reaction Ru(C2H5)Cp(CO)2(g) + 8 O2(g) → Ru(s) + 9 CO2(g) + 5 H2(g)
functional: optB88-vdW//rev-vdW-DF2
remark: this method missed its lab check, putting depositions too far uphill
E_elec(products) − E_elec(reactants): -32.26 eV
free energy of reaction, ΔGr, at 200 °C and a partial pressure of 1 bar for each gas: -35.44 eV
free energy of reaction, ΔGr, at 300 °C and a partial pressure of 1 bar for each gas: -35.96 eV
free energy of reaction, ΔGr, at 400 °C and a partial pressure of 1 bar for each gas: -36.50 eV

reaction 2 MoOF4(g) + 3/2 SiH4(g) → Mo(s) + MoO2F2(g) + 3/2 SiF4(g) + 3 H2(g)
functional: rev-vdW-DF2
remark: this method missed its lab check, putting depositions too far uphill
E_elec(products) − E_elec(reactants): -5.65 eV
free energy of reaction, ΔGr, at 200 °C and a partial pressure of 1 bar for each gas: -6.68 eV
free energy of reaction, ΔGr, at 300 °C and a partial pressure of 1 bar for each gas: -6.88 eV
free energy of reaction, ΔGr, at 400 °C and a partial pressure of 1 bar for each gas: -7.08 eV

reaction RhCl(PF3)2(g) + 1/6 Al(CH3)3(g) → Rh(s) + 1/6 AlCl3(g) + 2 PF3(g) + 1/2 CH3Cl(g)
functional: r²SCAN+rVV10//rev-vdW-DF2
remark: this method missed its lab check, putting depositions too far uphill
E_elec(products) − E_elec(reactants): -0.05 eV
free energy of reaction, ΔGr, at 200 °C and a partial pressure of 1 bar for each gas: -1.13 eV
free energy of reaction, ΔGr, at 300 °C and a partial pressure of 1 bar for each gas: -1.33 eV
free energy of reaction, ΔGr, at 400 °C and a partial pressure of 1 bar for each gas: -1.53 eV